Compound, Space group, Method, Formation enthalpy [eV atom⁻¹]
Cl5 F1 Fr1 Pt1, #8, GGA-PBEsol, -1.0